{"formula": "orthorhombic Rb2S2", "sg": "Immm", "xc": "r2SCAN and r2SCAN+rVV10", "highest polar longitudinal frequency [cm-1]": 184}